Hf3Mn2Pd (space group P4/mmm), (110) surface, 6.7 Å film by hybrid DFT (HSE06) -> net magnetic moment 0.75 μB per atom
GdKTe$_{4}$ (space group P4/nbm), (100) facet, slab thickness = 13.5 Å by hybrid DFT (HSE06) -> net magnetic moment 1.17 μB per atom
CrPO$_{5}$ (space group P4/n), sheet, 1-layer-thick film by hybrid DFT (HSE06) -> net magnetic moment 0.14 μB per atom
PtCo (space group P4/nmm), (100) facet, slab thickness = 10.7 Å by hybrid DFT (HSE06) (remark: doubtful: the cells may be in different spin or electronic states, so their differences needn't come from the stated change) -> net magnetic moment 1.27 μB per atom
Rh$_{2}$CrTe$_{4}$ (space group C2/m), (001) facet, slab thickness = 5.9 Å by hybrid DFT (HSE06) -> net magnetic moment 0.37 μB per atom
VGdO$_{3}$ (space group Pnma), (100) facet, slab thickness = 8.4 Å by hybrid DFT (HSE06) (remark: not the ground state) -> net magnetic moment 1.80 μB per atom
Mn2Al3Si2 (space group Cm) by hybrid DFT (HSE06) -> net magnetic moment 0.12 μB per atom
In$_{3}$Fe$_{13}$ (space group Amm2) by DFT (PBEsol) -> net magnetic moment 1.91 μB per atom